DFT results

formula, system, functional, remark, result
amorphous SiO2 surface bearing 4.1 OH groups per nm², "tetrakis(dimethylamido)molybdenum adsorbed, 1.45 nm² supercell", transition-state theory on HSE06-D3(BJ)//r²SCAN+rVV10, not checked against measurements; one patch of a glass that a learned potential made; the slab has a lower form, "Arrhenius activation energy Ea,des for desorption of the intact molecule, T = 250 °C 1.34 eV; log10 of the molecular desorption rate constant in s⁻¹ at 150 °C 3.7; log10 of the molecular desorption rate constant in s⁻¹ at 250 °C 6.7; log10 of the molecular desorption rate constant in s⁻¹ at 350 °C 8.8; log10 of the molecular desorption rate constant in s⁻¹ at 450 °C 10.3"
amorphous Si3N4 surface with 4.3 NH2 nm⁻² and 4.3 NH nm⁻², "bis(cyclopentadienyl)dimethylhafnium adsorbed on a full inhibitor layer of acetylacetone (enol) (bound by Hacac + NH2* → C5H7O2* + NH3; 3.4 per nm²), 1.16 nm² supercell", transition-state theory on optB88-vdW//r²SCAN+rVV10, not checked against measurements; one patch of a glass that a learned potential made; the slab has a lower form; with estimated vibrations, "Arrhenius activation energy Ea,des for desorption of the intact molecule, T = 250 °C 0.81 eV; log10 of the molecular desorption rate constant in s⁻¹ at 150 °C 8.1; log10 of the molecular desorption rate constant in s⁻¹ at 250 °C 10.0; log10 of the molecular desorption rate constant in s⁻¹ at 350 °C 11.2"